Li2SrGeSe4 (I-42m, #121) by mBEEF -> ΔH_f -1.26 eV atom⁻¹
Pd2AuIn (P4_2/mmc, #131) by PET-OMat-S (machine-learned potential) -> ΔH_f -0.38 eV atom⁻¹
Ta2WTe3S3 (Cm, #8) by optPBE-vdW -> ΔH_f -0.63 eV atom⁻¹
NpNi2Ge2 (I4/mmm, #139) by r2SCAN meta-GGA -> ΔH_f -0.55 eV atom⁻¹